Simulation summary

- Mo(110), with half a layer of O in threefold hollows (2×1), surface Mo atom (bonded to O and 10 Mo, and to 2 O of the adsorbate; 1.1 Å below the adsorbate-free surface's top heavy atom) beside reacted acetylacetone (enol) (split into C5H7O2 (on Mo) and H (on Mo)), coverage 0.89 per nm²: RPBE ΔSCF on r2SCAN+rVV10 geometries (remark: its lab check passed, but had no case like this; other products may be lower) Mo 3d5/2 XPS peak position on a Fermi-referenced binding-energy scale calibrated with one measured line 228.37 eV, EB(Mo 3d5/2) − EB(substrate Mo 3d5/2) 0.47 eV